DFT results

1. one Cl atom replacing one O atom in amorphous In-Ga oxide (In:Ga atomic ratio 3:1), at an O site originally bonded to In at 2.15 Å, In at 2.16 Å, In at 2.17 Å, In at 2.21 Å: HSE06 (relaxed in HSE06) (remark: a learned potential made the glass; not checked against measurements; one site in one model; one of its charges may have a lower form; includes a lasting rearrangement of the glass) E_CBM - E(+1/-1) -1.12 eV
2. Nb substituting for N in free-standing single-layer h-BN: r2SCAN+rVV10 + spin-orbit coupling (remark: the same atoms are lower as another defect; the conduction band edge is a weakly bound state; such values missed their lab check) E_CBM - E(+1/0) 4.00 eV, E_CBM - E(0/-1) 1.47 eV
3. O-site vacancy in amorphous quaternary In–Hf–Zn–O, In:Hf:Zn = 3:1:2, mean over sites: HSE (remark: a learned potential made the glass; not checked against measurements; the RPA puts such levels lower in energy; some of its traps are shallow in r2SCAN, and may ionise in a larger cell; leaves out sites that trap nothing; at some sites another trap is over 1 eV lower) E_CBM - E(+2/0) -0.31 eV, depth of the ε(+2/0) transition level below the CBM, after any downhill hop at each charge -0.40 eV, (+2/0) level depth below EC, both charge states fixed at one site 0.10 eV
4. an interstitial O2 molecule in amorphous In-Ga oxide (In:Ga = 1:5), at a site beside a void where it rests at charge 0 as a triplet O2 molecule, with O bonded to In at 2.55 Å, and O bonded to no metal: DD-PBE0 (remark: a learned potential made the glass; not checked against measurements, and a related check on crystals missed; one site in one model) E_CBM - E(-1/-2) 1.26 eV
5. fluorine substituting for oxygen in amorphous InGaZnO4 with a low density of 5.24 g/cm³, at an O site originally bonded to Ga at 1.87 Å, In at 2.11 Å, In at 2.15 Å: HSE06 (relaxed in HSE06) (remark: a learned potential made the glass; not checked against measurements; one site in one model; one of its charges may have a lower form; it settled at another place or with other bonds) E_CBM - E(+1/-1) -0.65 eV
6. interstitial H in amorphous In-Si oxide (In:Si = 14:1), 152-atom sample no. 2: r²SCAN (remark: a learned potential made the glass; not checked against measurements; the RPA puts such levels lower in energy; the trap may ionise in a larger cell) EC − ε(+1/-1) with each charge state at its lowest-energy site -0.97 eV
7. interstitial H in amorphous Ga-Sn-O with an Ga/Sn atomic ratio of 1/1, mean over sites: HSE06 (relaxed in HSE06) (remark: a learned potential made the glass; not checked against measurements; the RPA puts such levels lower in energy; some of its traps are shallow in r2SCAN, and may ionise in a larger cell) E_CBM - E(+1/-1) -0.39 eV, depth of the ε(+1/-1) transition level below the CBM, after any downhill hop at each charge -0.38 eV
8. ordered Hf0.5Zr0.5O2 (Cmmm), Ta at an interstitial site (Ta_i): DD-RSH-CAM (remark: a lower state may be missing; spin-orbit coupling matters here, and is left out; less sure for a partly filled d or f shell; a charge may not be stable; the carriers may be the host's own; this method missed its lab check) E_CBM - E(-1/-2) 0.75 eV, E_CBM - E(-2/-3) 0.56 eV
9. O-site Cl dopant in amorphous InGaZnO (In/Ga/Zn = 1/1/4), at an O site originally bonded to Zn at 1.91 Å, Zn at 1.92 Å, In at 2.08 Å: r²SCAN (remark: a learned potential made the glass; not checked against measurements; one site in one model; one of its charges may have a lower form; includes a lasting rearrangement of the glass) E_CBM - E(+1/-1) -0.94 eV
10. an interstitial O2 molecule in amorphous In-Ga-Zn oxide (In:Ga:Zn = 3:1:1), at a site beside a void where it rests at charge 0 as a triplet O2 molecule, with O bonded to no metal, and O bonded to no metal: HISS (remark: a learned potential made the glass; not checked against measurements, and a related check on crystals missed; one site in one model; includes a lasting rearrangement of the glass) E_CBM - E(0/-2) 0.98 eV, E_CBM - E(-1/-2) 1.17 eV
11. self-trapped holes (a peroxide at charge +2) in amorphous Ga-Zn oxide (Ga:Zn = 1:1), on atoms within a few Å of an O site at the top of the valence band, originally bonded to Ga at 1.85 Å, Zn at 1.92 Å, Zn at 2.04 Å: r²SCAN (remark: a learned potential made the glass; not checked against measurements, and a related check on crystals missed; a single hole may be bound too weakly; one site in one model; a lower form of another sort isn't counted) E_CBM - E(+2/+1) 1.70 eV, E(+2/+1) - E_VBM 0.19 eV
12. interstitial O in amorphous In-Ga-Zn oxide (In:Ga:Zn = 2:1:2), at a site where it rests at charge 0 as a peroxide ion, with O bonded to Zn at 1.94 Å, Zn at 1.95 Å, and O bonded to Ga at 1.90 Å, Zn at 2.10 Å: HSE (remark: a learned potential made the glass; not checked against measurements, and a related check on crystals missed; a single hole may be bound too weakly; one site in one model; includes a lasting rearrangement of the glass; a lower form of another sort isn't counted) E_CBM - E(0/-1) 0.13 eV